DFT results

| Formula | Case | Method | Remark | log10 of the net turnover frequency in s⁻¹ at 250 °C, neglecting competing reactions | log10 of the net turnover frequency in s⁻¹ at 400 °C, neglecting competing reactions | log10 of the net turnover frequency in s⁻¹ at 550 °C, neglecting competing reactions |
|---|---|---|---|---|---|---|
| amorphous SiO2 with 4.1 OH/nm² | reaction [C4H7O2]* + MoCl5 → Cl* + [C4H7O2]MoCl4 at a full inhibitor layer of butanoic acid (bound by nPrCOOH + OH* → C4H7O2* + H2O; 3.4 per nm²), less one molecule per cell,, 1.45 nm² supercell, gas pressure 10 Pa | transition-state theory on optB88-vdW//r2SCAN+rVV10 | not checked against measurements; one patch of a glass that a learned potential made; the slab has a lower form; with estimated vibrations | -6.1 | -4.9 | -4.1 |